Computed values

When the Si_Ga defect in rhombohedral InGaZnO4 in R3m, No. 160 (1-in-4 replacement) is calculated with MACE-MPA-0 (machine-learned potential), the substitution energy E_sub is -1.4 eV.
We ran PBEsol on the Ir_Ru defect in skutterudite LaRu4P12 (1-in-8 replacement) and found that its substitution energy E_sub is -0.9 eV.
We ran PBE on the Ga_Ge defect in trigonal Sn2GeSTe2 in P3m1, No. 156 (1-in-4 replacement) and found that its substitution energy E_sub is -0.1 eV.
We ran MACE-MPA-0 (machine-learned potential) on the Al_Sn defect (9-fold site) in tetragonal NaSn5 in P-421m, No. 113 (1-in-20 replacement) and found that its substitution energy E_sub is 0.5 eV.
We ran MACE-MPA-0 (machine-learned potential) on P substituting for S (next to 3 Sn) in ZrSn3S8 in R-3m (1 in 16) and found that its substitution energy E_sub is 1.7 eV.
We ran PET-MAD-S 1.6 (machine-learned potential) on the Ge_Ga defect (next to 4 Li, 1 Pd and 3 Pt) in rhombohedral Li4PtPdGa2 in R3m, No. 160 (1-in-8 replacement) and found that its substitution energy E_sub is 0.0 eV.
We ran LDA on the P_Se defect in hexagonal MoSSe in P-6m2, No. 187 (1-in-8 replacement) (remark: doubtful: it includes the strain energy of another functional's geometry) and found that its substitution energy E_sub is 1.3 eV.
When Ta substituting for Sc in ScFe2 in Fd-3m (1 in 8) is calculated with PBEsol, the substitution energy E_sub is 0.2 eV.